Calculated properties

| Crystal | Space group | Case | Method | Remark | Result |
|---|---|---|---|---|---|
| detachment of acac from SiH in SiHOC(CH3)(CHC(CH3)(O))* on Ir(111), with both fragments remaining adsorbed | - | acac: acetylacetonate | r2SCAN+rVV10//rev-vdW-DF2 | the same calculation in rev-vdW-DF2 missed its lab check | activation barrier from the adsorbed reactant 0.68 eV |
| β-Si3N4 | P63/m | Mg on Si's site, net spin 1 μB at charge -1 and 0 μB at charge -2 | DD-r2SCAN | such values missed their lab check | relaxation energy (charge -1, from the geometry of charge -2) 0.89 eV; Huang Rhys factor (charge -1, from the geometry of charge -2) 11; effective phonon energy (charge -1, along the -1/-2 configuration coordinate) 69 meV; relaxation energy (charge -2, from the geometry of charge -1) 1.01 eV; Huang Rhys factor (charge -2, from the geometry of charge -1) 12; effective phonon energy (charge -2, along the -1/-2 configuration coordinate) 79 meV |
| one Ni atom on defect-free freestanding single-layer GaSe | - | - | RPBE on r2SCAN+rVV10 geometries | the same calculation in r2SCAN+rVV10 missed its lab check | binding energy (at its deepest site, against the free atom, positive if bound) 3.25 eV; energy relative to the free atom (at the transition state for passing through) -1.90 eV |
| H2O2 adsorbate on a clean AlN(10-10) substrate | - | coverage 1.08 per nm², reacted: split into O2 (on Al) and 2 × H (on N), 2 O-H bonds opened | RPBE-D3//r2SCAN+rVV10 | not checked against measurements; other products may be lower | reactive adsorption energy from the gas (negative if exothermic) -3.93 eV |
| gas-phase reaction Al(CH3CH(CH3)O)(CH3)2 + SiH(NH2)3 → AlH(CH3)2 + Si(NH2)3(OCH(CH3)2) | - | second reactant: a molecular model of a hydride on nitride; surface modeled: silicon nitride | transition-state theory with Eckart tunneling on ωB97M-V//ωB97X-D3(BJ) | not checked against measurements; overstated, as the saddle lies below the reactants | log10 of the reaction probability per collision (100 °C, high-pressure limit) -7.1; log10 of the reaction probability per collision (200 °C, high-pressure limit) -7.2; log10 of the reaction probability per collision (300 °C, high-pressure limit) -7.3; log10 of the reaction probability per collision (400 °C, high-pressure limit) -7.3 |
| intermediate in the aqueous cleavage of the Si-O bond of Si(C2H5)(OH)2-OSiH3 (a cluster model of a low-k film or a silane's monolayer) by water | - | 3 further explicit waters, in pure water, associative path; at this point: adduct | ωB97M-V/SMD//B3LYP-D4 | - | Si-O Wiberg bond order (bond to the leaving group) 0.53; intrinsic atomic orbital charge on the central Si 1.76 e; intrinsic atomic orbital charge on the leaving O -1.04 e |
| α-cristobalite SiO2(101) with 4.9 single silanols per nm² | - | C atom (in C6H17HfN2O2; bonded to 3 H and C; one of 2 alike) of the adsorbed product of the step O-Hf(NEtMe)3* + H2O2 → O-Hf(NEtMe)2(OOH)* + HNEtMe (earlier: Hf(NEtMe)4 binds at O-H and loses NEtMe as HNEtMe), coverage 0.61 per nm² | PBEsol ΔSCF on r2SCAN+rVV10 geometries | not checked against measurements; the product may have lower forms | core-level C 1s binding-energy shift (relative to C bonded to 3 H and C in gaseous Hf(NEtMe)4) -0.38 eV |
| c-Si | - | Zn–Al complex (Zn_Si–Al_Si), charge -1, atom: Zn with 3 Si at 2.32 to 2.33 Å and 1 Al at 2.75 Å, part of the defect | HSE06 ΔSCF on r2SCAN geometries | such values missed their lab check, which had only other elements; one k-point can split like atoms by about 0.3 eV | core-level Zn 2p binding-energy shift (relative to Zn on Si's site at charge -2) 1.13 eV |
| oxygen vacancy near the Al2O3/Al0.25Ga0.75N(0001) interface | - | amorphous Al2O3 on Al0.25Ga0.75N(000-1) (N face), interface no. 2, 3.9 Å from the interface into the Al2O3, site with 4 Al nearest neighbours | HSE06 | one site in one model; one charge is only metastable; the glass itself may hold the carrier; a lower structure may be missing; this method missed its lab check | transition level above valence band of Al0.25Ga0.75N (+2/+1) 4.48 eV; transition level below conduction band of Al0.25Ga0.75N (+2/+1) -0.76 eV; transition level above valence band of amorphous Al2O3 (+2/+1) 5.20 eV; transition level below conduction band of amorphous Al2O3 (+2/+1) 0.24 eV; transition level above valence band of Al0.25Ga0.75N (+2/0) 3.90 eV; transition level below conduction band of Al0.25Ga0.75N (+2/0) -0.18 eV |
| Pca2_1 Hf0.5Zr0.5O2(001) ferroelectric capacitor with RuAl(110) top and bottom electrodes in short circuit | - | 4-cation-layer film, cation-ordered, RuAl electrodes (CsCl structure) strained to the film's lattice, monodomain, sharp interfaces, polarization referenced to the cubic fluorite phase | r2SCAN+rVV10 | not checked against measurements; rough, as the film has no bulk-like middle | out-of-plane polarization in the film's middle as a share of the bulk's 102 % |
| gas-phase dissociation ZrCl3(Me-amd) → ZrCl2(Me-amd) + Cl | - | Me-amd: N,N'-dimethylacetamidinato | B2GP-PLYP-D3(BJ)//ωB97X-D3(BJ) | not checked against measurements | bond dissociation energy at 0 K 4.83 eV |
| rutile TiO2 with 1 Ga for Ti and 1 interstitial H in 8 formula units | - | lowest arrangement found, stress-free, space group P1 | r2SCAN+rVV10 | not checked against measurements | effective coordination number of Ti 5.7; largest displacement of Ti from its ideal site 0.22 Å; largest displacement of O from its ideal site 0.23 Å; mean bond length of H 0.980 Å; shortest bond of H 0.980 Å; effective coordination number of H 1 |
| indium gallium zinc oxide InGaZnO4 | P2/m | N–F complex (N_O–F_O), Ga and Zn ordered in rows, charge +1, spin 1/2, on the O site with 2 Ga and 2 Zn at a mean 2.03 Å and the O site with 3 In and 1 Zn at a mean 2.12 Å, about Cs symmetry, nucleus: Ga with 4 O at 1.87 to 2.21 Å and 1 N at 1.92 Å, 1.92 Å from the atom with the most spin, mean of 2 alike | DD-PBE0 on HSE06 geometries | - | quadrupole coupling eQVzz/h of ⁶⁹Ga 22.3 MHz; net spin on the atom (in its Voronoi cell) -0.007 electrons |
| clean Mo(110) compared with amorphous SiO2 with an OH density of 4.1 nm⁻² | - | initial uptake of MoCl5 after the inhibitor pyridine (100 Pa; a layer with a one-molecule gap in each cell wherever it stays), precursor pressure at the surface 10 Pa | transition-state theory on optB88-vdW//r2SCAN+rVV10 (no better than guessing on published processes) | r2SCAN+rVV10 missed its lab check on sticking probabilities; first steps on ideal surfaces, not a film's selectivity; one patch of a glass that a learned potential made; the limits are for a further step that takes 1 s or no time; the slab has a lower form; this approach missed its lab check on selectivity; uptake on Mo(110) may be too high; uptake on SiO2 may be too low | lower limit of log10 of the uptake rate on Mo(110) over that on SiO2 (550 °C) -1.7; upper limit of log10 of the uptake rate on Mo(110) over that on SiO2 (550 °C) 1.0 |
| the gas-phase dissociation Ge(OH)(dmamp) → Ge(dmamp) + OH | - | dmamp: 1-dimethylamino-2-methyl-2-propoxo | PBE0-D3(BJ)//ωB97X-D3(BJ) | not checked against measurements | bond dissociation energy at 0 K 4.27 eV |
| amorphous WO3 with 4.1 OH/nm² (model of the native oxide on W) | - | reaction Hf(NO3)4 → Hf(NO3)3* + NO3*, 1.46 nm² periodic slab model | r2SCAN+rVV10 | this method missed its lab check on barriers; one patch of a glass that a learned potential made; the saddle covers only part of the step | activation barrier (from the adsorbed state) 0.67 eV; transition-state energy (relative to the separated reactants) -0.80 eV |
| N occupying the oxygen site in amorphous 1:1:2 In-Ga-Zn oxide | - | at an O position whose bonds measured 1.92 and 1.95 Å to Zn and 2.11 Å to In before the defect was introduced | HSE06 (relaxed in HSE06) | a learned potential made the glass; not checked against measurements, and a related check on crystals missed; one site in one model; includes a lasting rearrangement of the glass | transition level below conduction band (+1/0) 0.20 eV; transition level above valence band (+1/-1) 2.07 eV; transition level above valence band (+1/0) 2.36 eV |
| amorphous Ga2O3 | - | Ga atom (bonded to 5 O; to 4 O without the defect; 3.90 Å from the defect) at an O vacancy (charge 0; the missing O was bonded to 3 Ga; nearest metals Ga at 1.6 Å, Ga at 1.6 Å, Ga at 1.9 Å, Ga at 3.4 Å and Ga at 3.5 Å) | r²SCAN | not checked against measurements; a learned potential made the glass; with the core hole its sign may differ | initial-state Ga 1s binding-energy shift (relative to its element's mean in the defect-free film) 0.20 eV; initial-state Ga 1s binding-energy shift (relative to the same atom without the defect) -0.09 eV |
| gas-phase reaction Zn(SiH3)Cl → Zn(SiH3) + Cl | - | - | a collision-limit estimate on PBE0-D3(BJ) | not checked against measurements | log10 of an upper bound on the high-pressure rate constant in s⁻¹ (200 °C) -31.6; log10 of an upper bound on the high-pressure rate constant in s⁻¹ (300 °C) -23.1; log10 of an upper bound on the high-pressure rate constant in s⁻¹ (400 °C) -17.1 |
| C | Fd-3m | under a constant hydrostatic pressure of 4 GPa, in tension along [100], other stresses relaxed, stress and strain counted from the hydrostatic state | r²SCAN | - | transverse strain (perpendicular to the load and to [010], at 30% tensile strain) 1.2 % |
| vanadium on Mo's site beside O on S's site in free-standing monolayer 2H-MoS2 | - | - | HSE06 | not checked against measurements | binding energy (positive if they attract) (between neutral defects) 0.22 eV |
| pristine Mo(110) | - | C atom (in C2H6Al; bonded to 3 H and Al) of the adsorbed product of the step AlMe3 → AlMe2* + Me*, at a coverage of 0.89/nm² | r2SCAN on r2SCAN+rVV10 geometries | the product may have lower forms | Bader charge of C (ground state) -0.68 e; Bader charge of C (with the core hole, counting its charge) -1.36 e; adsorbate's gain of Bader electrons with the core hole (which overstates the charge transfer) 0.73 |
| gaseous TeH(SMe) | - | name: hydrido(methanethiolato)tellurium | ωB97X-D3(BJ) | - | Hirshfeld charge on the Te atom 0.06 e; Hirshfeld charge on the lone H on the central Te 0.00 e; Hirshfeld charge on the methanethiolato ligand -0.06 e |
| sulfur adatom on free-standing single-layer 1T-PtS2 | - | - | rev-vdW-DF2 | such values missed their lab check | transition level above valence band (+1/0) -0.34 eV; transition level below conduction band (+1/0) 2.10 eV; transition level relative to the vacuum level (+1/0) -6.90 eV; transition level above valence band (0/-1) 2.21 eV; transition level below conduction band (0/-1) -0.45 eV; transition level relative to the vacuum level (0/-1) -4.36 eV |
| monoclinic HfO2 | - | As-for-Hf substitution (As_Hf), spin magnetic moments of 0 and 1 μB in charge states +1 and 0, respectively | DD-r2SCAN | one charge is never the lowest (negative U); such values missed their lab check | relaxation energy (charge +1, from the geometry of charge 0) 2.18 eV; Huang Rhys factor (charge +1, from the geometry of charge 0) 53; effective phonon energy (charge +1, along the +1/0 configuration coordinate) 38 meV; relaxation energy (charge 0, from the geometry of charge +1) 2.41 eV; Huang Rhys factor (charge 0, from the geometry of charge +1) 83; effective phonon energy (charge 0, along the +1/0 configuration coordinate) 27 meV |
| unsaturated Si bond on an Si atom bonded to one Ge, one O and one Si near the interface of HfO2/SiO2 on Si0.75Ge0.25(001) with the in-plane lattice constant of Si | - | 0.6 Å into the Si0.75Ge0.25 from interface 1, the upper (001) face of Si0.75Ge0.25 against SiO2, total charge 0, reaction: Si-H → H in one of that atom's back bonds | r2SCAN + transition-state theory with a kT/h prefactor | one path at one site in one model; the same calculation in HSE06 missed its lab check | log10 of the zero-point-corrected forward rate per second (at 125 °C) -13.5; log10 of the zero-point-corrected forward rate per second (at 400 °C) -2.5 |
| atomic O adsorbed on Si/Ti-terminated Ti5Si3(0001) | - | - | rev-vdW-DF2 | the program warned about an electronic state; an adsorbed atom has sunk below the surface | shortest bond from adsorbate O to surface Ti 2.10 Å |
| short-circuited Ru(0001)/ZrO2(001)/Ru(0001) capacitor with a monoclinic (P21/c) film | - | 8 cation planes thick, clamped to the polar phase's lattice, twofold axis a along the polar phase's long axis, hcp Ru strained to fit the film, abrupt single-domain model | PBEsol on r2SCAN+rVV10 geometries | the same calculation in HSE06 missed its lab check; the electrode is strained by up to 5.5% | electron barrier (mean of both interfaces) 0.92 eV; hole barrier (mean of both interfaces) 2.72 eV |
| amorphous phase of In-Ga-Zn-O with 5:1:3 cation stoichiometry | - | O atom (bonded to 2 In and 2 Zn; 3.25 Å from the defect) at an O vacancy holding one H (charge +1; as H on metal; the missing O was bonded to 2 In and 2 Zn; nearest metals Zn at 1.7 Å, In at 2.5 Å, In at 2.7 Å, Zn at 2.8 Å and Ga at 3.1 Å) | r²SCAN | not checked against measurements; a learned potential made the glass; includes a lasting rearrangement of the glass; without the cell's charged background, about 0.2 eV higher per unit of positive charge; with the core hole its sign may differ | initial-state O 1s binding-energy shift (relative to its element's mean in the defect-free film) 0.36 eV; initial-state O 1s binding-energy shift (relative to the same atom without the defect) 0.03 eV |
| the aqueous oxidation of the Si-Ge bond of Si(GeH3)(OH)2-GeH3 (a cluster model of SiGe) by H2O2 | - | 3 further explicit waters, etchant at 1 mol/L, multistep oxidation | DLPNO-CCSD(T)/CBS//B3LYP-D4 plus ωB97M-V/SMD solvation | this method missed its lab check | Gibbs energy of the reactant complex relative to the separated reactants (25 °C) 25.1 kJ/mol; Gibbs energy of the first transition state relative to the separated reactants (Si-O forms and H transfer, 25 °C) 79.9 kJ/mol; Gibbs energy of the intermediate relative to the separated reactants (adduct, 25 °C) 77.1 kJ/mol; Gibbs energy of the second transition state relative to the separated reactants (Ge-O forms, Si-Ge breaks, O-O breaks and 2 H transfers, 25 °C) 97.4 kJ/mol; Gibbs energy of the product complex relative to the separated reactants (25 °C) -456.5 kJ/mol |
| water attack facilitated by HF(aq) on the SiN_x model cluster Si(NHSiH3)3-NH2 with rupture of the Si–N bond | - | plus 3 explicit H2O, etchant conc. 1 M, proceeding associatively | PBE0-D3(BJ)/SMD//B3LYP-D4 | this method missed its lab check; in ωB97M-V/SMD it lies below a neighboring minimum, so is no barrier from that side | Gibbs energy of the second transition state relative to the separated reactants (Si-N breaks, 25 °C) 13.5 kJ/mol |
| 4H-SiC | P63mc | Mn on C's site, 4H polytype, quasi-cubic (k) C site, charge +2, 3 unpaired electrons, Mn relaxed off the site, like an interstitial beside a vacancy | PBEsol | from a small supercell, whose images affect the defect strongly | on-site force constant of Mn (softest direction) 14.0 eV/Å²; on-site force constant of Mn (intermediate direction) 24.2 eV/Å²; on-site force constant of Mn (stiffest direction) 24.5 eV/Å² |